## Ni6HfSi4 [R-3m, rhombohedral], neutral missing Ni atom, under nickel-rich conditions
DFT (r2SCAN) results
defect formation enthalpy ΔH_f: 1.29 eV

## NaAg8Al4 [I4/mmm], neutral Al vacancy, Al-rich
DFT (r2SCAN) results
defect formation enthalpy ΔH_f: 1.09 eV

## Cu2GaBSe4 [I-4], neutral Ga vacancy, Ga-rich
r2SCAN+rVV10 results
defect formation enthalpy ΔH_f: 2.27 eV

## ordered Mg0.25Cd0.25Zn0.5O [Pm, monoclinic], neutral missing O atom, under oxygen-rich conditions
DFT (r2SCAN) results
defect formation enthalpy ΔH_f: 2.73 eV

## Sr2NiScPO3 [P4/nmm], neutral O vacancy, O-rich
DFT (r2SCAN) results
defect formation enthalpy ΔH_f: 6.04 eV

## ordered Mg0.75Zn0.25O [Pm-3m, cubic], neutral missing O atom, under oxygen-rich conditions
DFT (r2SCAN) results
defect formation enthalpy ΔH_f: 6.11 eV

## MgCdZn2Te4 [I-4], neutral Te vacancy, Te-rich
r2SCAN+rVV10 results
defect formation enthalpy ΔH_f: 3.23 eV

## Ge5As2Te8 [P-3m1, trigonal], neutral missing Ge atom, under germanium-rich conditions
r2SCAN+rVV10 results
defect formation enthalpy ΔH_f: -0.38 eV

## BiAsTe3 [R3m, rhombohedral], neutral missing Te atom, under tellurium-rich conditions
r2SCAN+rVV10 results
defect formation enthalpy ΔH_f: 1.31 eV

## Ta2MgN4 [Cmcm, orthorhombic], neutral missing Ta atom, under tantalum-rich conditions
DFT (r2SCAN) results
defect formation enthalpy ΔH_f: 7.40 eV

## AlLa2Te [Cmcm, orthorhombic], neutral missing Al atom, under aluminum-rich conditions
DFT (r2SCAN) results
defect formation enthalpy ΔH_f: 1.89 eV

## In4Se3S2 [C2/m], neutral In vacancy, In-rich
r2SCAN+rVV10 results
defect formation enthalpy ΔH_f: 0.73 eV

## ordered Mg0.5Hg0.25Cd0.25Se [I-42m, tetragonal], neutral missing Cd atom, under cadmium-rich conditions
r2SCAN+rVV10 results
defect formation enthalpy ΔH_f: 3.56 eV

## 6H-IrSrO3 [C2/c, monoclinic], neutral missing O atom, under oxygen-rich conditions
DFT-PBEsol results
defect formation enthalpy ΔH_f: 2.92 eV

## Ti7Ga2O6 [C2/m, monoclinic], neutral missing O atom, under oxygen-rich conditions
DFT (r2SCAN) results
defect formation enthalpy ΔH_f: 5.68 eV

## In3AsS3 [Cm, monoclinic], neutral missing S atom, under sulfur-rich conditions
DFT (r2SCAN) results
defect formation enthalpy ΔH_f: 1.14 eV

## AgAl3As2Te2 [P-4m2], neutral Ag vacancy, Ag-rich
r2SCAN+rVV10 results
defect formation enthalpy ΔH_f: 0.03 eV

## Cu2AgGeTe4 [I-42m, tetragonal], neutral missing Te atom, under tellurium-rich conditions
r2SCAN+rVV10 results
defect formation enthalpy ΔH_f: 1.92 eV

## Al2Cd3Bi2Te3 [R3m, rhombohedral], neutral missing Te atom, under tellurium-rich conditions
r2SCAN+rVV10 results
defect formation enthalpy ΔH_f: 2.55 eV

## AgY2Se [Cmcm, orthorhombic], neutral missing Ag atom, under silver-rich conditions
r2SCAN+rVV10 results
defect formation enthalpy ΔH_f: 1.26 eV

## CdAg2GeS4 [Pmn2_1, orthorhombic], neutral missing Ag atom, under silver-rich conditions
DFT (r2SCAN) results
defect formation enthalpy ΔH_f: 0.89 eV

## CaPtSn [Pnma], neutral Sn vacancy, Sn-rich
DFT (r2SCAN) results
defect formation enthalpy ΔH_f: 2.29 eV

## Al3Co2La3 [C2/m, monoclinic], neutral missing Co atom, under cobalt-rich conditions
DFT (r2SCAN) results
defect formation enthalpy ΔH_f: 0.65 eV

## monoclinic W2LuKO8, neutral missing O atom, under oxygen-rich conditions
DFT (r2SCAN) results
defect formation enthalpy ΔH_f: 5.55 eV

## AgHgS [P21/c], neutral Ag vacancy, Ag-rich
DFT (r2SCAN) results
defect formation enthalpy ΔH_f: 0.79 eV

## 3R-InAgO2, neutral missing O atom, under oxygen-rich conditions
hybrid DFT (HSE06) results
defect formation enthalpy ΔH_f: 3.23 eV

## KCsGeS3 [C2/m, monoclinic], neutral missing S atom, under sulfur-rich conditions
r2SCAN+rVV10 results
defect formation enthalpy ΔH_f: 1.58 eV

## In2SnTe [Cmcm], neutral Te vacancy, Te-rich
r2SCAN+rVV10 results
defect formation enthalpy ΔH_f: 1.28 eV

## SnCdO3 [Pnma, orthorhombic], neutral missing O atom, under oxygen-rich conditions
DFT (r2SCAN) results
defect formation enthalpy ΔH_f: 4.15 eV

## Ni2La3B2N3 [I4/mmm, tetragonal], neutral missing N atom, under nitrogen-rich conditions
DFT (r2SCAN) results
defect formation enthalpy ΔH_f: 2.92 eV

## Nb2TaO6 [P4_2/mnm, tetragonal], neutral missing Nb atom, under niobium-rich conditions
DFT (r2SCAN) results
defect formation enthalpy ΔH_f: 1.28 eV

## WMn3O6 [R-3, rhombohedral], neutral missing O atom, under oxygen-rich conditions
r2SCAN+U results
defect formation enthalpy ΔH_f: 4.81 eV